First-principles data

When O vacancy near the amorphous SiO2/amorphous InGaZnO4 interface (a-InGaZnO4 side of interface 2, d = 0.7 Å) is calculated with HSE06 (remark: one site in one model; one charge is only metastable; the glass itself may hold the carrier; includes a wider rearrangement of the stack; an unsure charge correction; a lower structure may be missing; this method missed its lab check), the transition level above valence band of amorphous InGaZnO4 (+2/+1) is 3.51 eV and the transition level above valence band of amorphous InGaZnO4 (+2/0) is 3.24 eV.